Simulation summary

When cubic BaCaAuP in F-43m is calculated with WC, the calculated band gap Eg is 0.43 eV.

When tetragonal manganese aluminum (MnAl) in P4/mmm is calculated with HSEsol, the calculated band gap Eg is 0.00 eV.